Simulation summary

N vacancy near the interface of SiO2 on Si3N4 (model 2), site in the amorphous Si3N4 film, 2.2 Å off interface 2, CN = 3 (Si) by TASK (remark: one site in one model; shallow levels aren't counted; the defect moves or rebonds away from this site) → stable charge state at the VBM of amorphous Si3N4 3 e, stable charge state with the Fermi level at the conduction band minimum of a-Si3N4 -3 e